Relaxed structures from a DFT study of interstitial Li at the Si core of the 90° Shockley partial in SiC (F-43m)

They can include metastable forms and reference structures, such as a clean host or a free molecule. Learned potentials proposed many of the starting structures, and made any amorphous part.

The defect in the dipole's cell (C288LiSi288, charge +3), relaxed in r2SCAN:
577
Lattice="15.0888 -15.1411 0.0158 16.9147 15.1411 -0.0209 0 0 12.3218" pbc="T T T"
C 15.707 -12.926 0.015
Si 17.449 -12.28 0.02
C 12.053 -10.417 0.014
C 17.391 -10.394 0.013
Si 13.835 -9.785 0.012
Si 19.139 -9.733 0.01
C 8.438 -7.884 0.02
C 13.823 -7.885 0.007
C 19.134 -7.863 0.006
Si 10.237 -7.261 0.008
Si 15.609 -7.256 0.006
C 20.926 -5.374 0.006
Si 22.701 -4.78 0.021
Si 6.585 -4.707 0.016
C 22.753 -2.897 0.022
C 27.847 -2.915 0.008
C 6.504 -2.809 0.013
Si 2.869 -2.196 0.018
C 2.624 -0.307 0.041
Si 0.809 0.324 0.01
Si 6.027 0.376 0.039
C 27.267 2.156 0.007
Si 29.042 2.824 -0.003
Si 12.825 2.911 -0.004
C 18.149 4.736 -0.002
C 23.545 4.681 0.03
C 12.863 4.769 0.003
Si 25.348 5.319 0.007
Si 14.629 5.386 0
Si 19.947 5.354 0.004
C 9.337 7.248 -0.003
C 14.634 7.258 0.004
C 19.962 7.253 0.003
Si 11.103 7.86 0.019
Si 16.399 7.891 0
Si 21.748 7.88 0.009
C 11.081 9.718 0.046
C 16.362 9.777 -0.003
C 21.726 9.787 0
Si 12.828 10.359 0.006
Si 18.124 10.41 -0.005
C 18.032 12.3 -0.011
Si 14.471 12.908 -0.015
Si 10.909 0.512 0.129
Si 23.542 2.752 0.065
Si 24.524 -2.321 0.17
C 25.057 -0.499 0.607
Si 8.809 0.519 1.179
C 26.591 -0.493 1.318
C 20.027 -10.362 1.538
C 16.489 -7.882 1.547
C 21.773 -7.874 1.54
Si 23.543 -7.283 1.55
Si 18.259 -7.245 1.546
C 18.291 -5.364 1.542
Si 14.787 -4.734 1.546
Si 20.068 -4.747 1.545
C 20.148 -2.864 1.537
C 14.878 -2.837 1.539
C 9.383 -2.736 1.481
Si 16.706 -2.2 1.532
C 22.168 -0.379 1.486
C 16.937 -0.315 1.515
Si 13.521 0.346 1.543
Si 18.767 0.316 1.492
Si 30.175 0.311 1.516
C 3.258 2.232 1.542
C 13.648 2.227 1.534
C 18.957 2.202 1.525
C 8.445 2.326 1.476
Si 20.794 2.805 1.532
Si 4.971 2.914 1.526
Si 15.431 2.86 1.535
Si 10.196 2.964 1.52
C 15.493 4.741 1.539
C 20.842 4.709 1.543
C 26.241 4.663 1.542
C 10.216 4.803 1.537
Si 6.688 5.417 1.513
Si 11.988 5.393 1.54
Si 17.275 5.373 1.539
C 17.288 7.262 1.541
Si 13.747 7.88 1.546
Si 19.068 7.891 1.542
C 13.714 9.752 1.549
C 19.039 9.788 1.538
Si 15.462 10.398 1.537
Si 20.814 10.427 1.54
C 15.373 12.283 1.527
Si 17.11 12.931 1.528
C 16.897 14.822 1.527
C 13.053 -12.936 1.551
Si 14.811 -12.297 1.556
C 14.737 -10.407 1.553
Si 11.129 -9.815 1.555
Si 16.501 -9.769 1.552
C 11.129 -7.888 1.55
Si 7.532 -7.255 1.565
Si 12.934 -7.273 1.552
C 12.978 -5.363 1.553
C 23.541 -5.441 1.558
C 7.529 -5.314 1.558
Si 25.292 -4.833 1.625
Si 9.322 -4.725 1.574
C 3.823 -2.814 1.563
Si 21.925 -2.269 1.551
Si 26.966 -2.328 1.556
Si 5.595 -2.147 1.582
Si 11.396 -2.104 1.576
C 5.339 -0.257 1.632
C 11.771 -0.277 1.571
Si 3.474 0.35 1.576
Si 26.267 2.721 1.554
Si 22.649 5.321 1.569
C 11.987 7.248 1.555
C 22.66 7.247 1.552
C 25.263 -2.993 1.715
C 24.382 2.107 1.657
Si 23.919 0.232 1.869
C 9.107 -0.275 2.906
Si 8.585 -2.105 3.045
C 29.281 -0.336 3.014
Si 21.341 0.271 3.017
Si 27.401 0.263 2.965
Si 7.566 2.969 3.016
C 7.575 4.812 3.046
C 15.716 -12.926 3.096
Si 17.458 -12.281 3.098
C 12.049 -10.424 3.092
C 17.393 -10.399 3.092
Si 13.832 -9.789 3.092
Si 19.142 -9.75 3.084
C 8.439 -7.889 3.1
C 13.824 -7.89 3.09
C 19.129 -7.882 3.085
Si 10.235 -7.256 3.094
Si 15.609 -7.258 3.087
Si 20.892 -7.265 3.082
C 15.648 -5.365 3.084
C 20.902 -5.411 3.084
C 10.259 -5.319 3.089
Si 22.669 -4.84 3.091
Si 12.086 -4.72 3.086
Si 17.436 -4.732 3.082
Si 6.638 -4.648 3.106
C 22.675 -3.016 3.088
C 27.849 -2.902 3.103
C 12.185 -2.813 3.1
C 17.534 -2.844 3.076
C 6.65 -2.669 3.099
Si 2.867 -2.198 3.097
Si 14.05 -2.194 3.088
Si 19.329 -2.219 3.074
C 2.642 -0.305 3.106
C 14.312 -0.31 3.089
C 19.543 -0.331 3.053
Si 0.825 0.325 3.081
Si 16.124 0.331 3.075
Si 10.874 0.368 3.057
C 11.012 2.245 3.054
C 16.282 2.215 3.073
C 21.655 2.158 3.095
C 27.243 2.162 3.067
C 5.823 2.352 3.077
Si 18.09 2.846 3.07
Si 29.03 2.814 3.064
Si 12.791 2.87 3.064
C 12.843 4.74 3.079
C 18.155 4.738 3.077
C 23.542 4.68 3.13
Si 25.348 5.317 3.09
Si 9.337 5.414 3.069
Si 14.619 5.372 3.077
Si 19.955 5.359 3.083
C 14.627 7.248 3.084
C 9.336 7.259 3.082
C 19.974 7.266 3.081
Si 11.106 7.856 3.1
Si 16.395 7.887 3.08
Si 21.766 7.9 3.089
C 11.09 9.703 3.129
C 16.36 9.773 3.078
C 21.758 9.829 3.081
Si 12.827 10.362 3.094
Si 18.123 10.408 3.077
C 18.03 12.298 3.07
Si 14.465 12.917 3.058
Si 6.025 0.508 3.22
Si 23.531 2.753 3.187
Si 24.357 -2.345 3.267
C 23.843 -0.512 3.731
Si 8.134 0.542 4.25
C 22.303 -0.499 4.403
C 26.734 -0.381 4.549
C 13.038 -12.94 4.626
Si 14.805 -12.301 4.632
C 14.733 -10.41 4.633
C 20.028 -10.355 4.635
Si 11.148 -9.793 4.634
Si 16.499 -9.772 4.631
C 11.14 -7.881 4.628
C 16.487 -7.886 4.627
C 21.776 -7.874 4.624
Si 12.935 -7.258 4.627
Si 23.545 -7.275 4.637
Si 7.539 -7.243 4.642
Si 18.257 -7.25 4.624
C 12.971 -5.355 4.62
C 18.287 -5.372 4.623
C 23.544 -5.425 4.644
C 7.55 -5.301 4.638
Si 20.062 -4.761 4.622
Si 9.362 -4.682 4.635
Si 14.78 -4.734 4.623
C 20.135 -2.889 4.618
C 3.82 -2.824 4.631
C 14.889 -2.84 4.622
C 9.415 -2.742 4.624
Si 21.908 -2.326 4.61
Si 26.96 -2.271 4.633
Si 5.587 -2.152 4.639
Si 11.305 -2.183 4.641
Si 16.708 -2.202 4.619
C 11.606 -0.291 4.629
C 16.934 -0.316 4.617
Si 18.746 0.32 4.601
Si 30.151 0.308 4.574
Si 13.492 0.351 4.613
C 3.258 2.233 4.63
C 13.626 2.225 4.613
C 18.944 2.208 4.615
C 8.428 2.34 4.555
Si 20.775 2.821 4.62
Si 26.338 2.801 4.639
Si 4.969 2.927 4.619
Si 10.174 2.925 4.57
Si 15.428 2.858 4.611
C 15.487 4.738 4.618
C 20.836 4.722 4.627
C 26.277 4.708 4.625
C 10.211 4.773 4.606
Si 6.692 5.415 4.596
Si 11.979 5.382 4.616
Si 17.274 5.37 4.617
C 11.984 7.238 4.636
C 17.287 7.258 4.62
C 22.662 7.26 4.633
Si 13.746 7.872 4.624
Si 19.068 7.888 4.621
C 13.716 9.743 4.627
C 19.038 9.784 4.617
Si 15.461 10.398 4.617
Si 20.813 10.423 4.619
C 15.371 12.287 4.605
Si 17.11 12.932 4.606
C 16.893 14.825 4.59
Si 25.301 -4.822 4.683
C 25.278 -2.973 4.739
C 5.216 -0.279 4.707
Si 3.43 0.346 4.662
C 24.555 2.141 4.742
Si 22.644 5.337 4.651
Si 24.988 0.257 4.954
C 8.055 -0.261 6.037
Si 21.516 0.261 6.046
Si 8.369 -2.164 6.12
C 19.631 -0.336 6.1
C 29.362 -0.34 6.129
Si 16.099 0.329 6.149
Si 27.566 0.261 6.083
Si 11.083 0.511 6.149
C 21.687 2.159 6.137
C 11.009 2.309 6.143
Si 7.575 2.96 6.1
C 7.575 4.798 6.136
Si 9.339 5.398 6.145
C 18.036 12.301 6.15
Si 14.47 12.908 6.145
C 15.71 -12.925 6.175
Si 17.452 -12.277 6.178
C 12.054 -10.419 6.174
C 17.393 -10.394 6.172
Si 13.834 -9.783 6.173
Si 19.141 -9.732 6.166
C 8.441 -7.885 6.181
C 13.823 -7.884 6.169
C 19.135 -7.864 6.165
Si 10.239 -7.257 6.168
Si 15.608 -7.256 6.167
Si 20.903 -7.245 6.163
C 15.644 -5.364 6.164
C 20.927 -5.376 6.166
C 10.272 -5.335 6.156
Si 22.701 -4.781 6.182
Si 6.605 -4.693 6.176
Si 12.091 -4.729 6.161
Si 17.436 -4.732 6.162
C 22.753 -2.898 6.183
C 27.846 -2.916 6.169
C 6.557 -2.777 6.173
C 12.19 -2.826 6.156
C 17.54 -2.843 6.158
Si 2.876 -2.194 6.178
Si 14.039 -2.205 6.158
Si 19.342 -2.218 6.15
C 2.627 -0.305 6.199
C 14.275 -0.313 6.157
Si 0.808 0.324 6.168
Si 6.031 0.419 6.198
C 16.268 2.214 6.154
C 27.267 2.156 6.168
C 5.869 2.279 6.157
Si 18.081 2.848 6.152
Si 23.543 2.753 6.227
Si 29.042 2.824 6.158
Si 12.819 2.903 6.15
C 18.148 4.737 6.16
C 23.546 4.681 6.191
C 12.844 4.755 6.16
Si 25.349 5.322 6.168
Si 14.624 5.379 6.159
Si 19.949 5.357 6.165
C 9.338 7.244 6.158
C 14.628 7.252 6.165
C 19.966 7.258 6.164
Si 11.102 7.858 6.178
Si 16.397 7.889 6.16
Si 21.755 7.888 6.17
C 11.081 9.716 6.207
C 16.362 9.775 6.158
C 21.737 9.8 6.161
Si 12.827 10.357 6.166
Si 18.125 10.41 6.156
Si 24.524 -2.322 6.331
C 25.057 -0.499 6.768
C 26.59 -0.493 7.479
C 9.41 -2.757 7.635
C 22.17 -0.38 7.648
Si 8.489 0.535 7.604
C 13.053 -12.936 7.711
Si 14.811 -12.296 7.715
C 14.737 -10.407 7.712
C 20.026 -10.355 7.697
Si 11.129 -9.816 7.714
Si 16.502 -9.769 7.712
C 11.13 -7.895 7.709
C 16.49 -7.883 7.707
C 21.773 -7.874 7.7
Si 12.93 -7.264 7.709
Si 23.544 -7.285 7.711
Si 7.538 -7.245 7.721
Si 18.26 -7.246 7.706
C 12.965 -5.355 7.707
C 18.292 -5.366 7.702
C 23.542 -5.442 7.719
C 7.546 -5.302 7.712
Si 9.361 -4.691 7.671
Si 14.777 -4.735 7.703
Si 20.069 -4.748 7.705
C 20.15 -2.866 7.698
C 3.836 -2.805 7.721
C 14.882 -2.838 7.699
Si 21.927 -2.269 7.713
Si 26.965 -2.329 7.716
Si 11.301 -2.184 7.664
Si 16.705 -2.205 7.694
Si 5.615 -2.145 7.732
C 11.603 -0.285 7.69
C 16.928 -0.317 7.681
Si 18.764 0.315 7.655
Si 30.172 0.311 7.675
Si 3.466 0.357 7.73
Si 13.481 0.357 7.691
C 3.259 2.237 7.702
C 13.621 2.228 7.692
C 18.954 2.201 7.686
C 8.41 2.33 7.665
Si 26.267 2.721 7.714
Si 20.794 2.805 7.693
Si 4.967 2.929 7.694
Si 10.186 2.939 7.707
Si 15.424 2.86 7.694
C 15.485 4.739 7.699
C 20.842 4.71 7.703
C 26.242 4.662 7.702
C 10.204 4.777 7.695
Si 22.65 5.323 7.729
Si 6.687 5.42 7.675
Si 11.979 5.382 7.706
Si 17.272 5.372 7.699
C 11.981 7.238 7.715
C 17.287 7.261 7.701
C 22.664 7.251 7.712
Si 13.744 7.874 7.707
Si 19.068 7.893 7.702
C 13.711 9.748 7.709
C 19.042 9.791 7.698
Si 15.461 10.396 7.698
Si 20.818 10.432 7.698
C 15.372 12.281 7.686
Si 17.108 12.931 7.687
C 16.892 14.822 7.683
Si 25.292 -4.834 7.785
C 5.361 -0.248 7.778
C 24.382 2.106 7.818
C 25.263 -2.994 7.876
Si 23.92 0.232 8.03
C 9.084 -0.293 9.138
Si 27.401 0.263 9.125
Si 19.141 -9.748 9.249
C 13.824 -7.891 9.246
C 19.129 -7.881 9.246
Si 10.235 -7.259 9.243
Si 15.609 -7.259 9.246
Si 20.892 -7.264 9.243
C 15.648 -5.366 9.24
C 20.903 -5.411 9.245
C 10.258 -5.323 9.224
Si 12.081 -4.716 9.239
Si 17.437 -4.734 9.241
C 22.676 -3.016 9.249
C 12.168 -2.799 9.222
C 17.534 -2.846 9.236
Si 14.033 -2.196 9.231
Si 19.329 -2.22 9.235
Si 8.575 -2.139 9.199
C 14.246 -0.308 9.242
C 19.542 -0.333 9.212
C 29.281 -0.336 9.175
Si 0.819 0.326 9.236
Si 16.096 0.332 9.227
Si 21.341 0.27 9.177
C 11.003 2.245 9.228
C 16.271 2.214 9.23
C 27.243 2.162 9.227
C 5.81 2.369 9.245
Si 18.085 2.845 9.229
Si 29.03 2.814 9.225
Si 12.786 2.871 9.241
Si 7.549 2.993 9.227
C 12.838 4.739 9.242
C 18.152 4.736 9.236
C 7.571 4.823 9.216
Si 25.348 5.315 9.248
Si 9.337 5.411 9.239
Si 14.616 5.371 9.242
Si 19.953 5.357 9.242
C 14.625 7.246 9.245
C 9.337 7.255 9.241
C 19.972 7.264 9.241
Si 16.394 7.886 9.241
Si 21.764 7.898 9.247
C 16.359 9.772 9.238
C 21.756 9.828 9.239
Si 18.122 10.408 9.236
C 18.028 12.298 9.228
Si 14.465 12.917 9.219
C 15.714 -12.925 9.254
Si 17.455 -12.279 9.262
C 12.049 -10.425 9.253
C 17.392 -10.398 9.252
Si 13.832 -9.789 9.25
C 8.439 -7.891 9.259
Si 22.67 -4.84 9.252
Si 6.635 -4.654 9.252
C 27.849 -2.902 9.264
C 6.646 -2.671 9.262
Si 2.864 -2.197 9.253
C 2.632 -0.304 9.253
Si 10.841 0.382 9.258
C 21.654 2.157 9.255
Si 23.531 2.753 9.347
C 23.542 4.679 9.29
Si 11.106 7.853 9.263
C 11.09 9.701 9.289
Si 12.826 10.361 9.255
Si 24.358 -2.346 9.428
Si 5.99 0.529 9.387
C 23.843 -0.512 9.892
Si 8.091 0.532 10.473
C 22.303 -0.5 10.564
Si 9.321 -4.734 10.735
Si 11.348 -2.105 10.743
C 26.735 -0.381 10.71
Si 30.152 0.308 10.735
C 8.43 2.332 10.731
C 16.894 14.825 10.75
C 13.038 -12.94 10.787
Si 14.804 -12.302 10.793
C 14.733 -10.41 10.793
C 20.023 -10.353 10.8
Si 11.147 -9.793 10.794
Si 16.499 -9.772 10.793
C 11.139 -7.875 10.788
C 16.487 -7.885 10.788
C 21.774 -7.869 10.786
Si 7.531 -7.258 10.799
Si 12.938 -7.266 10.782
Si 23.545 -7.274 10.799
Si 18.257 -7.25 10.786
C 12.981 -5.359 10.77
C 18.287 -5.372 10.783
C 23.544 -5.425 10.804
C 7.528 -5.318 10.793
Si 20.062 -4.761 10.783
Si 25.301 -4.822 10.844
Si 14.789 -4.733 10.776
C 20.135 -2.889 10.779
C 3.805 -2.831 10.788
C 14.878 -2.838 10.772
C 9.386 -2.744 10.78
Si 21.909 -2.326 10.771
Si 26.961 -2.271 10.794
Si 16.702 -2.202 10.773
Si 5.559 -2.149 10.794
C 16.92 -0.316 10.765
C 11.578 -0.248 10.834
Si 3.411 0.343 10.814
Si 18.739 0.319 10.755
Si 13.441 0.358 10.798
C 3.248 2.233 10.791
C 13.631 2.228 10.775
C 18.941 2.207 10.773
Si 20.773 2.819 10.779
Si 26.338 2.801 10.8
Si 4.96 2.927 10.799
Si 10.188 2.922 10.772
Si 15.425 2.857 10.774
C 15.488 4.738 10.779
C 20.833 4.719 10.787
C 26.277 4.708 10.785
C 10.21 4.775 10.771
Si 22.641 5.332 10.811
Si 6.686 5.421 10.768
Si 11.981 5.382 10.788
Si 17.273 5.369 10.778
C 11.984 7.24 10.798
C 17.286 7.257 10.78
C 22.656 7.252 10.793
Si 13.747 7.873 10.788
Si 19.066 7.886 10.782
C 13.716 9.744 10.788
C 19.035 9.781 10.777
Si 15.461 10.399 10.778
Si 20.807 10.418 10.778
C 15.371 12.287 10.765
Si 17.109 12.932 10.766
C 25.278 -2.972 10.9
C 5.17 -0.279 10.851
C 24.555 2.141 10.903
Si 24.988 0.257 11.116
C 7.803 -0.273 12.15
Si 21.514 0.261 12.205
Si 27.568 0.262 12.245
Si 20.902 -7.243 12.326
C 15.645 -5.362 12.323
C 10.263 -5.325 12.319
Si 12.151 -4.767 12.321
Si 17.437 -4.731 12.322
Li 10.305 -3.375 12.311
C 12.184 -2.822 12.313
C 17.536 -2.841 12.315
Si 14.05 -2.192 12.315
Si 19.34 -2.217 12.309
Si 8.249 -2.116 12.267
C 14.29 -0.311 12.309
C 19.627 -0.335 12.256
C 29.365 -0.339 12.291
Si 16.099 0.33 12.303
C 16.273 2.215 12.314
C 21.686 2.159 12.297
C 5.866 2.264 12.317
C 11.068 2.35 12.314
Si 18.081 2.847 12.312
Si 7.573 2.953 12.283
C 7.573 4.8 12.296
Si 9.338 5.402 12.311
